Calculations on YPdGa5 [P4/mmm] with r²SCAN yield a modulus of rigidity of 41.5 GPa, a Young modulus of 107 GPa, a Poisson's ratio of 0.29, a ρ of 7.02 g cm⁻³, a modulus of hydrostatic compression of 86.1 GPa and an AU of 0.28. With r²SCAN, we obtain for Nb2Pd2Pt [Immm] a free-carrier plasma frequency of 5.60 eV, a Fermi-surface rms average of vF of 5.39 ×10⁵ m/s, a ρ·λ of 8.90 ×10⁻¹⁶ Ω m², a smallest intraband plasma frequency of 3.64 eV, a largest principal value of ωp of 6.97 eV and a ρλ along the most favorable axis of 6.16 ×10⁻¹⁶ Ω m². Calculations on ZrCo4Ge6 [I-42m] with r²SCAN yield a cell volume per atom of 15 Å³/atom. With r²SCAN, we obtain for Ca2AlGe3 [Pnma] a Ca 3d partial density of states at the Fermi level per eV per Ca atom of 0.16, an Al 3p partial density of states at the Fermi level per eV per Al atom of 0.034, a Ge 4s partial density of states at the Fermi level per eV per Ge atom of 0.003 and a Ge 4p partial density of states at the Fermi level per eV per Ge atom of 0.23.